Simulation summary

We ran scalar-relativistic ωB97M-V on the Ga–W pair (neutral atoms, isolated) (ΔE = E_pair − ΣE_atom, lowest electronic state identified) (remark: not checked against measurements) and found that its interaction energy (0.8 Å apart) is 453.8 eV and its interaction energy (0.9 Å apart) is 274.3 eV.